{"formula": "Si0.5Ge0.5(100)-(2×1) surface, each dimer atom capped by one Cl", "case": "etch step (*Si)SiCl3 → *SiCl + SiCl2(g) (SiCl2 leaving; once the site has reacted with 2 Cl2), 1.22 nm² surface cell", "xc": "r²SCAN+rVV10", "remark": "includes the strain of a crowded layer; one random arrangement of the alloy", "ZPE correction to the activation energy [eV]": -0.03, "ΔE_ZPE for the reaction to the separated products [eV]": -0.05}
{"formula": "hydroxylated monoclinic ZrO2(001) surface with a bridging OH density of 7.5 nm⁻²", "case": "reaction O-H* + O-Hf(NEtMe)3* → (O)2Hf(NEtMe)2* + HNEtMe (later ligand exchange; following O-H* + Hf(NEtMe)4 → O-Hf(NEtMe)3* + HNEtMe; the grafted Hf is bonded to two O and one OH of the surface), 1.07 nm² surface cell", "xc": "r²SCAN+rVV10", "zero-point energy correction to the activation energy [eV]": -0.09, "ZPE contribution to the reaction energy, taken to the separated products [eV]": 0.03}
{"formula": "clean 2×1-reconstructed Si(001) surface with one Ga atom at the nearest like surface site to which the reaction site is not bonded", "case": "reaction Si2H6(g) → Si2H5* + H* (dissociative adsorption) at the two atoms of one dimer (bare Si and bare Si), 2.36 nm² surface cell", "xc": "r²SCAN+rVV10", "zero-point vibrational energy (ZPVE) correction to the barrier height, measured from the adsorbed state [eV]": -0.02, "ZPE correction to the transition state energy, referenced to the separated reactants [eV]": 0.00, "ΔZPE_ads before reaction [eV]": 0.02, "zero-point vibrational contribution to the energy of reaction, with the separated reactants as the zero of energy and the product as the final state [eV]": 0.04}
{"formula": "hydroxylated α-cristobalite SiO2(101) (single silanols, 4.9 OH/nm²)", "case": "reaction O-SiH(NMe2)2* + NH2 → O-Si(NMe2)2* + NH3 (hydrogen abstraction by a radical; following O-H* + SiH(NMe2)3 → O-SiH(NMe2)2* + HNMe2; the grafted Si is bonded to one O of the surface), 1.63 nm² supercell", "xc": "r²SCAN+rVV10", "ΔZPE (adsorbed reactants → transition state) [eV]": -0.02, "ZPE correction to the TS energy (relative to separated reactants) [eV]": 0.07, "vibrational zero-point energy of the separated products relative to the separated reactants [eV]": 0.16}